First-principles data

4H-CSi (P6₃mc), N–C defect pair (Nᵢ–Cᵢ), 4H polytype, charge +1, Cs symmetry
functional: DFT (r2SCAN)
d_min(C–C) at the defect: 1.343 Å
N–C bond length at the defect: 1.427 Å
total spin magnetic moment: 0 μ_B